Calculated properties

crystal & system & functional & remark & result \\
\hline
surface reaction CHOH_ads → CH_ads + OH_ads on TaSi$_2$(10$\bar{1}$2), Si termination & - & harmonic transition-state theory on optB88-vdW//rev-vdW-DF2 & the same calculation in rev-vdW-DF2 missed its lab check on barriers & log10 of the reverse rate constant in s⁻¹ at 300 °C, per site at unit coverages -6.4 \\
a free-standing (101) film of 5 cation layers cut from tetragonal (P42/nmc) ZrO2 & indexed on a 3.6 × 3.6 × 5.2 Å cell, with 6 H2O taken up on each face per 45 Å² cell & r2SCAN+rVV10 & not checked against measurements & effective coordination number (ECoN) of cation layer 1, counted from the surface (average of the two surfaces) 6.0; effective coordination number (ECoN) of cation layer 2, counted from the surface (average of the two surfaces) 6.5; effective coordination number (ECoN) of cation layer 3, counted from the surface (average of the two surfaces) 6.5 \\
clean (111) surface of copper & reaction [C5HF6O2]* + Ru(tmm)(CO)3 → [C5HF6O2]Ru(tmm)(CO)2* + CO (Ru(tmm)(CO)3 = tricarbonyl(trimethylenemethane)ruthenium) at a full inhibitor layer of hexafluoroacetylacetone (enol) (bound by Hhfac → C5HO2F6* + ½ H2; 2.7 per nm²), cell footprint 1.48 nm² & r2SCAN+rVV10 & not checked against measurements & reaction energy from the separated reactants to the adsorbed products 1.59 eV \\
Pca2_1 ZrO$_2$:(La,Si) with 6.25% La and 3.12% Si on the cation sublattice and 1.56% charge-compensating V_O on the O sublattice & zero pressure, single Zr$_{29}$La$_2$SiO$_{63}$ SQS realization, uniform (no nucleation or domain walls) switching through the tetragonal phase & r2SCAN+rVV10 & not checked against measurements; probably an upper bound & energy barrier to polarisation reversal, ΔE$_b$ 33.2 meV per formula unit \\
wurtzite AlN with La on 16.7% of the cation sites & (0001) film at -3% biaxial strain, one quasi-random Al40La8N48 cell, lowest unconstrained path found for polarization reversal in 48 formula units & HSE06 on r2SCAN+rVV10 geometries & not checked against measurements & energy barrier to polarisation reversal, ΔE$_b$ 49.6 meV per formula unit \\
a-Al$_2$O$_3$ with an OH site density of 7.2 sites/nm² & reaction O-H* + Hf(MeCp)2Me2 → O-Hf(MeCp)2Me* + CH4 (Hf(MeCp)2Me2 = dimethylbis(methylcyclopentadienyl)hafnium), cell footprint 2.22 nm², gas pressure set to 10 Pa & transition-state theory on ωB97M-V//r2SCAN+rVV10 & r2SCAN+rVV10 missed its lab check on sticking probabilities; includes a surface proton's move; one patch of a glass that a learned potential made; the slab has a lower form & log10 of the site-normalized net reaction rate in s⁻¹ at 150 °C, with competing channels neglected 4.1; log10 of the site-normalized net reaction rate in s⁻¹ at 250 °C, with competing channels neglected 3.4; log10 of the site-normalized net reaction rate in s⁻¹ at 350 °C, with competing channels neglected 2.4; log10 of the site-normalized net reaction rate in s⁻¹ at 450 °C, with competing channels neglected 1.7 \\
additional lanthanum atom in the amorphous Ta$_2$O$_5$ matrix & Fermi level at the middle of the band gap & DFT-r2SCAN & not checked against measurements; a learned potential made the glass & equilibrium charge state 3 e \\
clean (110) surface of molybdenum & reaction Hf(NMe2)4 → Hf(NMe2)3* + NMe2* (Hf(NMe2)4 = tetrakis(dimethylamido)hafnium) at a full inhibitor layer of 3-hexyne (bound by hexyne → C6H9* + ½ H2; 3.3 per nm²), cell footprint 1.54 nm² & rev-vdW-DF2//r2SCAN+rVV10 & not checked against measurements; a structure isn't fully relaxed; from a constrained structure, not a true saddle & TS energy relative to separated reactants 2.92 eV; activation barrier from the adsorbed state 3.54 eV; shift of the transition-state energy by the inhibitor, inhibited less uninhibited surface, each at its best site 5.66 eV \\